First-principles data

We ran SCAN on PtAuSn3Ge5 (space group P1) (remark: doubtful: it includes the strain energy of another functional's geometry) and found that its energy of mixing from PtAuSn8 and PtAuGe8 in the C222 structure is 10.94 meV/atom.